With DFT (PBEsol), we obtain for Co2NiCu2 (Imm2) (+1% equibiaxial strain in (010)) an electronic DOS in a window of about ±0.2 eV centered on the Fermi energy of 1.091 states/eV per atom, a spin polarisation of the electronic states near the Fermi level of -69.17 %, a maximum spin magnetic moment on a single atom of 1.627 μB, an elastic strain energy of 1.426 meV atom⁻¹ and a mean biaxial stress (tension positive) of 2.148 GPa.

With DFT (PBE), we obtain for CoCu (Cmmm) (under 6 GPa pressure) an electronic DOS in a window of about ±0.2 eV centered on the Fermi energy of 0.981 states/eV per atom, an average vF of 3.314 10⁵ m/s, a spin polarisation of the electronic states near the Fermi level of -66.69 % and a maximum spin magnetic moment on a single atom of 1.590 μB.